First-principles data

HSE06 on r2SCAN geometries run on a-InGaZnO₄ (low density, 5.53 g/cc), O atom (neighbours Zn at 1.88 Å (which has 2 O), Zn at 1.90 Å (4 O), In at 2.14 Å (5 O); 3.37 Å from the defect) at an O vacancy holding one H (charge 0; as H on metal; the missing O was bonded to 2 In, 1 Ga and 1 Zn; nearest metals Zn at 1.6 Å, In at 2.1 Å, In at 2.7 Å, Ga at 3.2 Å and Zn at 3.5 Å) (remark: a learned potential made the glass; this form is never the stable one in HSE06) finished: s-channel spin population in the atom's projector augmented-wave sphere = 0.004 electrons, p-electron spin moment of the atom within its PAW sphere = 0.045 electrons